First-principles data

Crystal  Symmetry  Case  Method  Result
Pd2Pb2SeS  P21  4 + 4 superlattice  DFT (r2SCAN)  calculated density 9.449 g/cc; mean distance to the closest neighbouring atom 2.573 angstrom; lattice parameter along the a axis 6.269 angstrom; cell length b 6.448 angstrom; c 12.84 angstrom; angle between the a and c axes of the conventional cell 90.02 deg
SrAuSnPb  C2/m  2 + 2 superlattice  DFT (r2SCAN)  calculated density 8.686 g/cc; mean distance to the closest neighbouring atom 2.960 angstrom; lattice parameter along the a axis 20.55 angstrom; cell length b 4.781 angstrom; c 9.501 angstrom; angle between the a and c axes of the conventional cell 90.38 deg
Ti4Zn2ON  C2/m  2 + 2 superlattice  DFT (r2SCAN)  calculated density 5.807 g/cc; mean distance to the closest neighbouring atom 2.168 angstrom; lattice parameter along the a axis 16.34 angstrom; cell length b 2.984 angstrom; c 8.262 angstrom; angle between the a and c axes of the conventional cell 90.10 deg
ZrNbC  P-3m1  4 + 4 superlattice  DFT (r2SCAN)  calculated density 6.954 g/cc; mean distance to the closest neighbouring atom 2.242 angstrom; lattice parameter along the a axis 3.218 angstrom; c 20.89 angstrom; mean bond length at the Nb site for 3-fold coordination 2.210 angstrom; mean bond length at the Zr site for 3-fold coordination 2.290 angstrom